Q: What does DFT-r2SCAN give for the (011) surface plane of NaCdAlF6 [#62]?
A: The ionization potential is 8.7 eV.

Task: estimate the DFT-r2SCAN result for the (111) surface plane of CaGa4O7 [#15].
Answer: ionization potential 6.3 eV

Task: estimate the r2SCAN+rVV10 result for the (100) surface plane of diaspore-type gallium oxyhydroxide.
Answer: ionization potential 7.8 eV

Task: estimate the DFT-r2SCAN result for the (111) surface plane of LiBaAlF6 [#14].
Answer: ionization potential 7.8 eV